| Formula | Case | Theory | Remark | Result |
|---|---|---|---|---|
| clean (100)-oriented TiN surface | reaction MoCl5 → MoCl5* (between the inhibitors) at a full inhibitor layer of 1,2-ethanedithiol (bound by ethanedithiol → C2H5S2* + ½ H2; 3.4 per nm²), supercell area of 1.78 nm² | optB88-vdW//r2SCAN+rVV10 | not checked against measurements; the inhibitors move aside, over an unknown barrier; the reference layer relaxed to a lower form; the top may be a constrained point on the way into the layer | apparent activation energy relative to the separated reactants -1.29 eV |
| amorphous SiO2 with 4.1 OH per nm² | reaction [C6H5O]* + MoCl5 → Cl* + [C6H5O]MoCl4 at a full inhibitor layer of phenol (bound by phenol + OH* → C6H5O* + H2O; 4.1 per nm²), 1.45 nm² cell | r2SCAN+rVV10 | one patch of a glass that a learned potential made; the slab has a lower form | qB(reacting Si, TS) from Bader charge analysis 3.27 e; qB(reacting O, TS) from Bader charge analysis -1.17 e; qB(reacting Mo, TS) from Bader charge analysis 2.11 e; qB(reacting Cl, TS) from Bader charge analysis -0.65 e |
| amorphous MoO3 with 4.1 OH per nm² (a model of molybdenum's native oxide) | reaction RuCp2 → C10H9Ru* + H* (by C-H scission, and then H2O leaves to the gas, taking the surface's OH with it; RuCp2 = bis(cyclopentadienyl)ruthenium), 1.46 nm² cell | HSE06-D3(BJ)//r2SCAN+rVV10 | r2SCAN+rVV10 missed its lab check on barriers; a lower path may exist; a spin crossing wasn't calculated; a structure isn't fully relaxed; an electron probably moves on adsorption; from a constrained structure, not a true saddle; its electronic state is in doubt; one patch of a glass that a learned potential made; the adsorbed molecule is an ion; the path was followed in a higher electronic state | reaction barrier from the adsorbed state 1.86 eV |
| amorphous HfO2 with 6.7 OH per nm² | Ge2H6 adsorbed, 1.19 nm² cell, gas at 10 Pa | transition-state theory on r2SCAN+rVV10 | not checked against measurements; one patch of a glass that a learned potential made | log10 θeq of the intact molecule at 250 °C, neglecting reactions -6.2 |
| clean (110) surface of molybdenum | full inhibitor layer of pinacolborane (bound by HBpin → BC6H12O2* + ½ H2), 1.54 nm² periodic slab, molecular surface concentration 2.6 nm⁻² | rev-vdW-DF2//r2SCAN+rVV10 | r2SCAN+rVV10 missed its lab check on layers' densities and losses | average reaction energy per molecule -1.45 eV |
| clean (111) surface of copper | reaction MoCl5 → MoCl4* + Cl* at a full inhibitor layer of butylphosphonic acid (bound by BuPO3H2 → PC4H10O3* + ½ H2; 5.4 per nm²), less one molecule per cell,, 1.48 nm² slab cell, gas phase at 10 Pa | transition-state theory on r2SCAN+rVV10 | not checked against measurements; each molecule is taken to wait as the bound ion; from a constrained structure, not a true saddle; the adsorbed precursor is ionized, so this holds only at about one per cell; the inhibitors move aside, over an unknown barrier; the reference layer relaxed to a lower form; the top may be a constrained point on the way into the layer; with estimated vibrations | log10(A / s⁻¹) for the reaction from the adsorbed state at 400 °C 12.7; log10 of the site-normalized forward reaction rate in s⁻¹ at 400 °C, treating the reaction as irreversible 0.1 |
| bare Co(0001) | trimethoxy(propyl)silane adsorbed, 1.47 nm² cell, gas at 10 Pa | transition-state theory on rev-vdW-DF2//r2SCAN+rVV10 | this method missed its lab check on desorption | log10 θeq of the intact molecule at 250 °C, neglecting reactions -5.2 |
| clean (110) surface of tungsten | MoO2Cl2 adsorbed on a full inhibitor layer of ethanol (bound by EtOH → C2H5O* + ½ H2; 6.7 per nm²), supercell area of 1.48 nm² | transition-state theory on r2SCAN+rVV10 | not checked against measurements; the adsorbed precursor has a lower state, perhaps behind a barrier; the adsorbed precursor is ionized, so this holds only at about one per cell; with estimated vibrations | log₁₀ of the Arrhenius prefactor for desorption of the intact molecule, in s⁻¹, at 400 °C 16.4 |
| Si(100)-(2×1), with one H on each dimer atom, carrying the product of Si-H* + Ru(tmm)(CO)3 → Si-Ru(CO)3(tmm·H)* | H2 adsorbed, 1.18 nm² cell | rev-vdW-DF2//r2SCAN+rVV10 | not checked against measurements; the precursor's own reaction is doubtful | molecular E_ads, negative for exothermic adsorption -0.04 eV |
| clean (0001) surface of ruthenium | reaction [C2H3O2]* + Ru(acac)3 → acac* + [C2H3O2]Ru(acac)2* (Ru(acac)3 = tris(acetylacetonato)ruthenium) at a full inhibitor layer of acetic acid (bound by AcOH → C2H3O2* + ½ H2; 7.6 per nm²), 1.57 nm² slab cell, gas phase at 10 Pa | transition-state theory on optB88-vdW//r2SCAN+rVV10 | not checked against measurements; a structure isn't fully relaxed; a surface atom is drawn up, over an unknown barrier; from a constrained structure, not a true saddle; with estimated vibrations | base-10 logarithm of the unimolecular rate constant from the adsorbed state in s⁻¹ at 250 °C -46.2 |
| clean (111) surface of iridium | reaction [C5H14NSi]* + HfCl4 → Cl* + [C5H14NSi]HfCl3* at a full inhibitor layer of (dimethylamino)trimethylsilane (bound by SiMe3(NMe2) → SiC5H14N* + ½ H2; 1.9 per nm²), 1.59 nm² slab cell, gas phase at 10 Pa | transition-state theory on optB88-vdW//r2SCAN+rVV10 | not checked against measurements; a higher saddle may lie on the way; an unconfirmed saddle; with estimated vibrations | Arrhenius activation energy for reaction from the adsorbed state (250 °C) 0.40 eV |
| amorphous Al2O3 with 7.2 OH per nm² | MoO2Cl2 adsorbed on a full inhibitor layer of octylphosphonic acid (bound by OctPO3H2 → OctPO3H2*; 4.5 per nm²), 1.11 nm² cell | rev-vdW-DF2//r2SCAN+rVV10 | not checked against measurements; one patch of a glass that a learned potential made; the reference layer relaxed to a lower form; the slab has a lower form | molecular E_ads, negative for exothermic adsorption -0.34 eV |